DFT results

monoclinic LaPt2Sn2 (P21/m, no. 11) / r2SCAN / Fermi-level density of states g(E_F) in the presence of SOC 0.47 per eV per atom
Zr2FePd9 (P4/mmm) / r2SCAN / average Zr Bader charge 1.81 e / average Fe Bader charge 0.83 e / average Pd Bader charge -0.49 e
hexagonal Sc3RhPt2Ga3 (P-62m, no. 189) / r2SCAN / elastic stiffness C11 218 GPa / elastic stiffness C12 111 GPa / elastic stiffness C13 114 GPa / elastic stiffness C33 132 GPa / elastic stiffness C44 58.6 GPa
orthorhombic Y4BSe3 (Cmmm, no. 65) / r2SCAN / shear modulus G 54.6 GPa / Young's modulus of elasticity 133 GPa / Poisson's ratio (μ) 0.22 / D_calc 5.42 g/cm³ / bulk modulus of elasticity 80.1 GPa / A^U 0.33
monoclinic Na3CeSn2Se6 (C2/m, no. 12) / r2SCAN+rVV10 / 4p orbital population per Se atom (occupied states) 4.7 / barycentre of the filled part of the Se 4p band referenced to the Fermi energy -2.48 eV
rhombohedral Ag6PbF12 (R-3, no. 148) / r2SCAN / average volume per atom 15.4 Å³/atom
Cd2RhF8 (C2/m) / r2SCAN / hole effective mass at 11 degrees from the crystallographic c direction 17 m_e / hole mass 11° off the bc-plane normal 40 m_e
monoclinic Rb2PbSnBr6 (P21/c, no. 14) / r2SCAN+rVV10 / formation energy -1.38 eV per atom